Computed values

DFT (r2SCAN) gives the W_Mo-H_i pair in Mo (molybdenum) [Im-3m] (108-site supercell, pair separation 2.88 Å, 2 common host neighbors, H coordinated by 4 Mo) a minimum H-Mo distance of 1.83 Å.